Formula & Symmetry & Case & Method & Remark & Result & lab value \\
\hline
F–Mg pair (neutral atoms, isolated) & - & lowest electronic state obtained, classical binary collision, repulsive part of the potential only, energy in the centre-of-mass frame & scalar-relativistic ωB97M-V & not checked against measurements & cross section for momentum transfer at an energy of 100 eV 2.10 Å²; cross section for momentum transfer at an energy of 300 eV 1.02 Å²; cross section for momentum transfer at an energy of 1000 eV 0.431 Å²; cross section for momentum transfer at an energy of 3000 eV 0.169 Å² & - \\
V_O in amorphous In-Ga-O (In:Ga = 1:2 at. ratio) & - & structure 1, 180 atoms per cell & DD-PBE0 & a learned potential made the glass; not checked against measurements; corrected for the glass's own relaxation & E_c − E(+2/0), lowest-energy site for each charge state 0.18 eV & - \\
sulfur at a Σ3 (112)[1-10] symmetrical tilt grain boundary in face-centered cubic copper & - & replacing Cu, 3.19 solute atoms per nm² & PBEsol + Landauer transport & the same calculation in r2SCAN missed its lab check on pure metals' clean boundaries; the solute changed the boundary's structure; may not be converged & RA_doped − RA_clean 0.387 fΩ m²; areal resistance 0.491 fΩ m²; mean electron reflectance 35.6 %; Landauer conductance per unit area 0.7264 ×10¹⁵ S/m² & - \\
gaseous WOBr & - & name: bromooxotungsten & ωB97X-D3(BJ) & - & net atomic charge of tungsten in the Hirshfeld scheme 0.49 e; net atomic charge of oxygen in the Hirshfeld scheme -0.32 e; net atomic charge of bromine in the Hirshfeld scheme -0.17 e; spin population (Hirshfeld) of the tungsten atom 2.94; spin population (Hirshfeld) of the oxygen atom -0.01; spin population (Hirshfeld) of the bromine atom 0.08 & - \\
C at the coincidence-lattice interface between Ir(111) and Si-terminated 3C-SiC(111) & - & 1 solute per 0.77 nm², 4:3 surface unit cell match, twist angle 30°, SiC strain 1.9% and 1.9% & r2SCAN & not checked against measurements; an idealized interface, with no sites tried inside the SiC; the conductor would break within itself first; includes a transfer of charge that parted faces wouldn't have & E_seg^FS, interstitial solute from bulk Ir to the SiC fracture surface (negative = bound) -1.82 eV & - \\
gaseous C8H11 (SMILES C[C](C)C1=CC=CC1) & - & - & ωB97M-V//ωB97X-D3(BJ) & not checked against measurements & adiabatic electron affinity EA_ad 0.42 eV & - \\
In-Ga-Zn oxide (amorphous, 2:2:1 metal atomic ratio) & - & Ga atom (bonded to 5 O at 1.90 to 1.97 Å), defect-free, melt-quenched sample 3 & r2SCAN & such values missed their lab check; a learned potential made the glass & NQCC C_Q for Ga-71 13.8 MHz; electric-field-gradient (EFG) asymmetry η 0.38 & - \\
Al(CH3)Cl* → Al(CH3)* + Cl* on Al/Co-terminated CoAl(110) & - & - & harmonic transition-state theory on RPBE//rev-vdW-DF2 & - & log10(k_f/s⁻¹) at 200 °C 10.6; log10(k_f/s⁻¹) at 300 °C 10.8; log10(k_f/s⁻¹) at 400 °C 11.0; 300 °C reverse rate constant per site at unit coverages, log10(k/s⁻¹) 9.4 & - \\
elemental rhodium & Fm-3m & vacancy-mediated migration of Hf, substitutional on the Rh site, paired with V_Rh & r2SCAN & not checked against measurements & migration barrier in all three dimensions 1.81 eV; highest transition-state energy among the impurity hops, referenced to the ground-state impurity–vacancy complex 1.14 eV; impurity–vacancy binding energy (positive if attractive) 0.10 eV & - \\
short-circuited NbN(111)/ZnO(0001)/NbN(111) capacitor with a wurtzite film and N-terminated electrodes & - & 8 cation planes thick, rock-salt NbN strained to fit the film, abrupt single-domain model, at the interface that the polarization points toward & r²SCAN+rVV10 & not checked against measurements; an electrode reconstructed & areal density of Zn(film)–N(electrode) contacts 11.1 per nm²; minimum Zn(film)–N(electrode) interatomic distance d_min 1.99 angstrom; mean contact distance between the film's zinc and the electrode's nitrogen atoms 1.99 angstrom & - \\
gas-phase reaction Mo(EtCp)(CO)2(NO) → Mo(EtCp)(CO)2 + NO & - & - & a collision-limit estimate on ωB97M-V//PBE0-D3(BJ) & not checked against measurements; unsure, as CCSD(T) disagrees; a ground state's spin is unsure & upper-bound log10 k(p→∞) at 200 °C, with k in s⁻¹ -14.3; upper-bound log10 k(p→∞) at 300 °C, with k in s⁻¹ -8.5; upper-bound log10 k(p→∞) at 400 °C, with k in s⁻¹ -4.4 & - \\
reaction Ti(N(CH3)2)2(Cp)* → Ti(N(CH3)2)(Cp)* + N(CH3)2* on Al-terminated Al3Ti(110) & - & - & r²SCAN+rVV10//rev-vdW-DF2 & this method puts whole depositions too far uphill; may include the slab's own magnetism & ΔE of reaction with adsorbates at infinite separation -0.41 eV & - \\
amorphous ZrF4 model & - & reaction Zr* + F* + Al(CH3)3(g) → Zr(CH3)* + AlF(CH3)2(g) at a top Zr atom (originally bonded to 6 F), simulation cell with a 1.39 nm² cross-section parallel to the surface & RPBE//r²SCAN+rVV10 & not checked against measurements; one site of one small amorphous model & ΔE of ligand uptake 0.29 eV & - \\
slab model of the tetragonal HfO2 (100) surface (P42/nmc, free-standing, 8 cation layers) & - & 3 adsorbed NH3 per face per 37 Å² surface unit cell, indices based on a 3.6 × 3.6 × 5.2 Å unit cell & r²SCAN+rVV10 & not checked against measurements; some molecules are loosely bound and turn easily; sensitive to the arrangement of H & cation sublattice layer spacing L7–L8 (L1 at the face with the higher vacuum level E_vac) 1.503 angstrom & - \\
amorphous In-Ga-Zn oxide (In:Ga:Zn = 1:3:6) & - & Zn atom (bonded to 4 O; 2.49 Å from the defect) at an O vacancy holding two H (charge 0; as two H on metals; the missing O was bonded to 1 In, 1 Ga and 2 Zn; nearest metals Ga at 1.8 Å, Zn at 1.8 Å, Zn at 2.5 Å, In at 2.9 Å and Zn at 3.5 Å) & HSE06 on r²SCAN geometries & such values missed their lab check; a learned potential made the glass; includes a lasting rearrangement of the glass & ⁶⁷Zn quadrupolar coupling constant C_Q -18.8 MHz & - \\
a 4-atom Cu cluster on bare CoSi2(111), ending in a Si-Co-Si trilayer & - & lowest flat-lying form & r²SCAN+rVV10 & the flat form isn't level & shortest Cu-Cu internuclear distance in the cluster 2.43 angstrom; d_min to surface Si 2.31 angstrom; Q_Bader of the cluster -0.06 e; net Hirshfeld spin moment of the cluster 0.0 μB; cluster–support adhesion energy, E_adh (gas-phase cluster fixed in the adsorbed geometry as reference, positive for binding) 12.59 eV & - \\
the reaction AlF3* → AlF2* + F* on Ru(0001) & - & - & optB88-vdW//rev-vdW-DF2 & the same calculation in rev-vdW-DF2 missed its lab check & activation barrier relative to the adsorbed reactant 1.04 eV; E_TS − E(gas-phase reactant) -0.55 eV & - \\
β-gallium sesquioxide & - & Cr-on-Ga substitution, Ga site with O coordination number 4 and average bond distance 1.84 Å, supercell moment 0 μB for charge +3, 1 μB for charge +2 & DD-r²SCAN & such values missed their lab check & reorganisation energy λ for q = +3, starting at the q = +2 equilibrium geometry 1.20 eV; Huang–Rhys S of the final charge state +3 after a vertical transition at the geometry of charge state +2 26; effective phonon energy at charge +3, +3/+2 configuration coordinate 41 meV; reorganisation energy λ for q = +2, starting at the q = +3 equilibrium geometry 1.25 eV; Huang–Rhys S of the final charge state +2 after a vertical transition at the geometry of charge state +3 27; effective phonon energy at charge +2, +3/+2 configuration coordinate 41 meV & - \\
individual Nb atom on free-standing graphene with a pore-6 defect (six atoms of one ring removed), its 6 edge atoms each decorated with a single H & - & - & HSE06+rVV10 on r²SCAN+rVV10 geometries & not checked against measurements; the highest hop lies on one face, not in the crossing; assumes that the spin changes freely & energy barrier for passing through the monolayer from the landing site 1.36 eV & - \\
gas-phase reaction RhH(PF3)4 → RhH(PF3)3 + PF3 & - & - & CCSD(T)//PBE0-D3(BJ) & not checked against measurements & BDE at 298 K 130.8 kJ mol⁻¹ & - \\
diamond-cubic Ge & Fd-3m & Al on Ge's site & HSE06 + a hydrogenic model with r²SCAN's band mass & an unsure finite-size correction; spin-orbit coupling matters here, and is left out; this method missed its lab check & charge-state transition level (0/−) referenced to the VBM 0.01 eV; charge-state transition level (0/−) under the CBM 0.75 eV & Ge (Fd-3m): defect level above the valence band = 0.01 eV (for Al, acceptor, substitutional); Ge (diamond, Fd-3m): defect level above the valence band = 0.0102 eV (for Al, acceptor, substitutional) \\
cobalt cluster (n = 6) on a bare NiAl(110) substrate & - & no chemical reaction with the support & RPBE & the same calculation in r2SCAN+rVV10 missed its lab check & energy of the heaped or upright form less the flat-lying form -0.07 eV & - \\
B-doped Mo(100) (one substitutional dopant, site 3.0 Å below the surface) & - & - & rev-vdW-DF2 & this method missed its lab check on pure metals & B-on-Mo defect formation energy E_f (chemical potentials: gas-phase BH3 − 3/2 H2 for B, elemental solid for Mo) 0.58 eV; energy change on moving the impurity to this site from an equivalent site 4.6 Å below the surface -0.63 eV & - \\
aqueous equilibrium [VO2(H2O)4]⁺ + Cl⁻ + H⁺ ⇌ [VOCl(OH)(H2O)3]⁺ + H2O & - & - & PBE0-D3(BJ)/SMD//B3LYP-D4 with 12 explicit outer waters & not checked against measurements, and ωB97M-V/SMD's mean absolute error on binding constants is 1.8 log units & log10 equilibrium constant (25 °C) -5.3 & - \\